Calculated properties

compound  space group  case  theory  remark  result
4H-SiC  P6$_3$mc, No. 186  magnesium-on-carbon substitution ($\mathrm{Mg_{C}}$), 4H phase, quasicubic C site, charge-neutral, Mg displaced into an interstitial–vacancy-like configuration, defect density 1e20 cm⁻³, direction-averaged  HSE06 (partly with r²SCAN force constants) + T-matrix and Boltzmann transport  the same calculation in r2SCAN missed its lab check; from a small supercell, whose images affect the defect strongly  lattice thermal conductivity κ$_L$ at room temperature in the mass-only approximation for defect scattering 426 W/(m·K); LTC at room temperature with the defect modelled solely by changes in interatomic force constants 171 W/(m·K)
monoclinic HfO$_2$  -  sodium-on-hafnium substitution ($\mathrm{Na_{Hf}}$), charge -2, spin 1/2, about C1 symmetry, nucleus: Hf with 7 O at 2.03 to 2.31 Å, 2.04 Å from the atom with the most spin  PBEsol on HSE06 geometries  this charge is never the stable one  Voronoi spin population of the atom -0.011 electrons
Nb$_4$V$_2$Si$_5$  Ibam, No. 72  structure optimized with r2SCAN, axes chosen so that b > a > c  r²SCAN + SOC  -  ballistic conductance per unit area across the (111) plane 0.406 ×10¹⁵ S/m²
D022 NbGa$_3$  -  crystal structure from r2SCAN  LAK + Boltzmann transport with a constant mean free path  the same calculation in r2SCAN missed its lab check  low-field Hall coefficient R$_0$ for H ∥ a at T = 295 K -12.7 ×10⁻¹⁰ m³/C; ordinary weak-field Hall coefficient at 295 K with the field along the c axis (negative for electron-like carriers) 47.5 ×10⁻¹⁰ m³/C; ordinary R$_H$ at 295 K (low-field limit, directional average, negative if electron-like) 7.38 ×10⁻¹⁰ m³/C
clean Si0.75Ge0.25(001)-2×1  -  reaction SiH3CH3(g) → SiH2CH3* + H* (dissociative adsorption) at the two atoms of one dimer (bare Si and bare Si), 2.41 nm² cell  transition-state theory on HSE06-D3(BJ)//r²SCAN+rVV10  r2SCAN+rVV10 missed its lab check on barriers; one random arrangement of the alloy  log10 of the rate constant in s⁻¹ from the adsorbed state at 800 °C 10.3; log10 of the rate constant in s⁻¹ from the adsorbed state at 1000 °C 10.6
P-doped 3C-SiC (F-43m) with 3.7% of the Si sites substituted (1.8×10²¹ cm⁻³)  -  neutral dopants in a periodic supercell, undoped r2SCAN lattice parameters, without SOC  TASK on r²SCAN geometries  the same calculation in HSE06 missed its lab check  theoretical band gap change of the undoped host at the same electron concentration in a jellium background -0.053 eV; optical effective mass m*$_{opt}$ of the dopant-free host with as many extra electrons and a uniform neutralizing background 0.354 mₑ; bare plasma energy of the jellium-doped host at the same electron density 2.64 eV
defect complex V_O + 2 H near the heterointerface of an amorphous Al$_2$O$_3$ film on amorphous SiO$_2$  -  a-Al$_2$O$_3$ side of interface 1, d = 1.2 Å  r²SCAN  one site in one model; a nearby site is lower; a lower state of another sort isn't counted; includes a wider rearrangement of the stack; a lower structure may be missing; not checked against measurements  BE (positive if bound) vs. 2 separate interstitial H 2.1 Å into a-Al$_2$O$_3$, E$_F$ at the a-Al$_2$O$_3$ gap centre 1.67 eV
reaction RuCl4(g) + Si2H6(g) → Ru(s) + 2 SiCl2(g) + 3 H2(g)  -  -  ωB97M(2) with measured sublimation enthalpies  the same calculation in ωB97M-V missed its lab check  Δ$_r$H(298 K) -2.89 eV
amorphous InGaZnO4 of low density (5.53 g/cm³)  -  O atom (bonded to 2 Ga and 1 Zn; 3.27 Å from the defect) at an O vacancy (charge +2; the missing O was bonded to 1 In, 1 Ga and 2 Zn; nearest metals Ga at 2.4 Å, In at 2.5 Å, Zn at 2.5 Å, Zn at 2.8 Å and Ga at 3.2 Å)  HSE06 on r²SCAN geometries  such values missed their lab check; a learned potential made the glass  electric quadrupole coupling constant C_Q of the O-17 nucleus 4.97 MHz
OH/NH-terminated β-Si$_3$N$_4$(0001) (6.0 OH/nm², 6.0 NH/nm²)  -  etch step (*N)2(*NH)SiF + HCl(g) → (*N)2SiClF···*NH2 (HCl adding across the Si-N back bond (to *NH)), cell area 1.50 nm²  HSE06-D3(BJ)//r²SCAN+rVV10 with a CCSD(T) cluster correction  not checked against measurements; the surface is metastable, as it has a lower form  adsorption energy ΔE$_{ads}$ of the unreacted species (more negative = more strongly bound) -0.22 eV; reaction energy from separated reactants to product 0.98 eV
aqueous cleavage of the Si-O bond of Si(OH)3-OPO(OH)2 (a cluster model of phosphosilicate glass) by F⁻  -  3 additional explicit H₂O, etchant at 1 mol L⁻¹, associative reaction path  ωB97M-V/C-PCM//B3LYP-D4  this method missed its lab check  ΔG‡ at 25 °C (maximum rise in G from the reactants or any prior minimum) 29.1 kJ/mol; lg(k/s⁻¹) per bond from Eyring theory at 25 °C and c(etchant) = 1 mol/L 7.7
gas-phase ion-pair formation e⁻ + Hacnac → CH3NHC(CH3)CHCO⁺ + CH3⁻ + e⁻  -  parent molecule: 4-methylamino-3-penten-2-one  CCSD(T)//ωB97X-D3(BJ)  not checked against measurements  thermochemical threshold at 0 K 9.07 eV